First-principles data

* PtAlPb (space group F-43m): DFT (PBEsol) heat of formation -0.37 eV/atom
* Mg3GeS4 (space group I-42m): WC heat of formation -1.04 eV/atom